Task: estimate the r²SCAN-L result for Au1 Bi1 Sn1 (space group No. 216) (remark: doubtful).
Answer: density of states within about 0.2 eV of the Fermi level 0.398 states/eV per atom

Q: What does r²SCAN give for the (110) surface plane of CsCl-type YbIr (6.9 Å film) (remark: doubtful)?
A: The density of states within about 0.2 eV of the Fermi level is 4.059 states/eV per atom.

Q: What does GGA-PBEsol give for the (110) surface plane of Ag1 B1 Pt2 (space group No. 11) (12.5 Å film)?
A: The density of states within about 0.2 eV of the Fermi level is 0.308 states/eV per atom.

Task: estimate the r²SCAN+SOC result for Au1 Ge1 La1 (space group No. 187).
Answer: density of states within about 0.2 eV of the Fermi level 0.556 states/eV per atom and mean Fermi velocity 3.123 10⁵ m/s

Task: estimate the GGA-PBEsol result for the (101) surface plane of Pd4 Rh1 Ti5 (space group No. 123) (8.4 Å film).
Answer: density of states within about 0.2 eV of the Fermi level 1.395 states/eV per atom

Task: estimate the r²SCAN+rVV10 result for the (100) surface plane of Cr1 Ru3 (space group No. 44) (8.0 Å film) (remark: doubtful: a missing or small moment may come from starting with too little spin, or none).
Answer: density of states within about 0.2 eV of the Fermi level 1.125 states/eV per atom

Q: What does vdW-DF3-opt2 give for Mo3 Ti5 (space group No. 123)?
A: The density of states within about 0.2 eV of the Fermi level is 1.592 states/eV per atom.

Q: What does r²SCAN give for the (110) surface of NbW2Ge2Si4 (space group I4mm) (6.9 Å film)?
A: The density of states within about 0.2 eV of the Fermi level is 0.628 states/eV per atom.

Q: What does HSE give for a (010)-oriented film of Ca1 Ga2 Pt1 (about 10 Å thick, with Ba for the outermost Ca) (remark: doubtful)?
A: The density of states within about 0.2 eV of the Fermi level is 0.363 states/eV per atom.

Q: What does rev-vdW-DF2 give for Al2 Cu1 Ru3 (space group No. 164)?
A: The density of states within about 0.2 eV of the Fermi level is 1.058 states/eV per atom.

Task: estimate the r²SCAN+SOC result for the (110) surface of HfAu2Zn (space group Fm-3m) (6.9 Å film).
Answer: density of states within about 0.2 eV of the Fermi level 0.579 states/eV per atom

Q: What does PBEsol+U give for the (10$\bar{1}$0) surface plane of Ag2 Cr1 O2 (space group No. 164) (10.1 Å film)?
A: The density of states within about 0.2 eV of the Fermi level is 0.209 states/eV per atom, the spin polarisation near the Fermi level is 66.03 % and the largest spin moment on one atom is 2.923 μB.

Task: estimate the BEEF-vdW result for Ba1 Pt2 Zn2 (space group No. 139).
Answer: density of states within about 0.2 eV of the Fermi level 0.363 states/eV per atom

Q: What does HSE12s give for the (110) surface plane of Al1 Ni1 Pd1 Rh1 (space group No. 216) (4.2 Å film)?
A: The density of states within about 0.2 eV of the Fermi level is 0.332 states/eV per atom, the spin polarisation near the Fermi level is 5.02 % and the largest spin moment on one atom is 1.657 μB.

Task: estimate the GGA-PBEsol result for the (11-20) surface of InTeS2 (space group R-3m) (5.7 Å film) (remark: doubtful: the k-mesh, or the interpolation on it, may be too coarse).
Answer: density of states within about 0.2 eV of the Fermi level 0.295 states/eV per atom

Task: estimate the HSE result for the (110) surface plane of Cu2 Pd1 Y3 (space group No. 123) (4.9 Å film).
Answer: density of states within about 0.2 eV of the Fermi level 0.693 states/eV per atom

Q: What does GGA-PBEsol give for the (100) surface plane of Cu1 Pt2 Y1 (space group No. 139) (4.1 Å film)?
A: The density of states within about 0.2 eV of the Fermi level is 0.527 states/eV per atom.

Q: What does HSE give for Mo1 Sc2 Si2 (space group No. 127)?
A: The density of states within about 0.2 eV of the Fermi level is 0.378 states/eV per atom.

Q: What does HISS give for the (10$\bar{1}$1) surface plane of In2 N1 Ti2 (space group No. 166) (8.1 Å film)?
A: The density of states within about 0.2 eV of the Fermi level is 0.350 states/eV per atom.

Q: What does r²SCAN give for the (100) surface plane of Ga3 N1 P1 Sb1 (space group No. 44) (7.3 Å film)?
A: The density of states within about 0.2 eV of the Fermi level is 0.126 states/eV per atom.

Task: estimate the r²SCAN+SOC result for the (11-20) surface of CaScCu2Ge2 (space group P-3m1) (8.4 Å film).
Answer: density of states within about 0.2 eV of the Fermi level 0.432 states/eV per atom

Q: What does HSEsol+SOC give for the (100) surface of MgAuCu2 (space group I4/mmm) (7.7 Å film) (remark: doubtful)?
A: The density of states within about 0.2 eV of the Fermi level is 0.268 states/eV per atom.

Q: What does LDA give for the (010) surface plane of Ga2 Ir1 Sr2 (space group No. 12) (8.7 Å film)?
A: The density of states within about 0.2 eV of the Fermi level is 0.749 states/eV per atom.

Task: estimate the rVV10 result for the (100) surface plane of Ba1 P4 Pd2 (space group No. 139) (6.8 Å film).
Answer: density of states within about 0.2 eV of the Fermi level 0.230 states/eV per atom

Q: What does LDA give for the (11$\bar{2}$0) surface plane of Cu1 In1 Sc1 (space group No. 194) (9.0 Å film)?
A: The density of states within about 0.2 eV of the Fermi level is 0.914 states/eV per atom.

Q: What does SCAN+rVV10 give for a 2D sheet of Nb1 S2 Se2 Sn1 (space group No. 12) (2 layers)?
A: The density of states within about 0.2 eV of the Fermi level is 0.430 states/eV per atom.

Q: What does GGA-PBEsol give for the (100) surface of Pd4AuIn (space group C2/m) (4.2 Å film)?
A: The density of states within about 0.2 eV of the Fermi level is 0.810 states/eV per atom.

Task: estimate the GGA-PBEsol result for the (100) surface plane of Pd3 Ti2 (space group No. 63) (21.1 Å film).
Answer: density of states within about 0.2 eV of the Fermi level 1.114 states/eV per atom

Q: What does HSE give for the (10$\bar{1}$0) surface plane of Fe1 Ga1 Ir1 (space group No. 189) (10.3 Å film)?
A: The density of states within about 0.2 eV of the Fermi level is 0.274 states/eV per atom, the spin polarisation near the Fermi level is -7.71 % and the largest spin moment on one atom is 3.539 μB.

Q: What does SOGGA give for the (010) surface plane of Pd5 Zn6 (space group No. 12) (12.8 Å film)?
A: The density of states within about 0.2 eV of the Fermi level is 0.315 states/eV per atom.

Task: estimate the GGA-PBEsol result for the (101) surface plane of Rh1 Sn2 (space group No. 140) (8.5 Å film) (remark: doubtful).
Answer: density of states within about 0.2 eV of the Fermi level 0.562 states/eV per atom

Task: estimate the HSE result for the (110) surface plane of Sc1 V2 (space group No. 139) (6.7 Å film).
Answer: density of states within about 0.2 eV of the Fermi level 0.676 states/eV per atom